Calculated properties

free-standing Hf0.5Zr0.5O2 slab (parent phase: monoclinic P21/c, orientation: (-111), cation layers: 6), Hf and Zr in alternate planes, bare, doped with 2 N for O and 1 O vacancy per 44 Å² cell, dopants in the outermost cation layer
functional: r2SCAN+rVV10
remark: this method missed its lab check
segregation energy E_seg relative to the slab center (negative = favorable): -0.519 eV per N